First-principles data

compound & space group & case & functional & remark & result \\
\hline
rhombohedral Bi2Te3 & R-3m, no. 166 & Co interstitial defect & r2SCAN+rVV10 & - & distance from the Co atom to its nearest neighbour, Te (charge +2) 2.54 Å; distance from the Co atom to its nearest neighbour, Te (charge +1) 2.80 Å \\
HfO2(001) (monoclinic, clean surface) & - & Ga atom (bonded to 3 C, and to O of the surface) of intact adsorbed GaMe3, coverage 0.95 per nm² & r2SCAN+rVV10 & the surface is metastable, as it has a lower form & shortest bond length Ga-C 1.95 Å; longest bond length Ga-C 2.12 Å; bond length Ga-O (to the surface) 1.96 Å; height above the adsorbate-free surface's top heavy atom 1.6 Å \\
Si2H6* + Cl* → SiH3SiH2* + HCl* on Mo3Si(110) (Si termination, precovered with 8.9 Cl per nm²) & - & 1.35 nm² cell & harmonic transition-state theory on rev-vdW-DF2 & this method missed its lab check on clean surfaces' barriers; an adsorbed state may be short-lived; the layer rearranges into a higher form than its reference, and a lower one may exist; the barrier may be too high, as the path starts above the reactants' lowest state; the surface itself rearranges & log10 of the forward rate constant in s⁻¹ (200 °C, per site at unit coverages) -6.0; log10 of the forward rate constant in s⁻¹ (300 °C, per site at unit coverages) -3.1; log10 of the forward rate constant in s⁻¹ (400 °C, per site at unit coverages) -1.1 \\
(0001)-oriented β-Si3N4 with 6.0 NH2 and 6.0 NH surface species per nm² & - & band of the Si-N stretch of NH2 bonded to Hf and Si (the lower in wavenumber of 2 such; one mode per cell) at the reacting site after the step N-H* + HfBr4 → N-HfBr3* + HBr, 1.5 nm² cell & rev-vdW-DF2 & the product may have lower forms & mean length of the stretching bonds 1.803 Å \\